formula	symmetry	case	functional	change in volume [%]
Sr2HfZrO6	#123	at a pressure of 2 GPa	PBEsol	-1.137
high-temperature hexagonal CsCuCl3	P63/mmc	at 1 GPa	PBE	-5.762
Ga3P2As	P3m1	at 6 GPa	PBEsol	-6.304
WPb2	#180	at a pressure of 1 GPa	PBE	-1.086